DFT results

Calculations on C2Li3Si [#44] with DFT (PBEsol) yield an electron effective mass of 0.84 electron masses. Calculations on AlAs5Ga4 [#119] with DFT (PBE) yield an electron effective mass of 0.03 electron masses.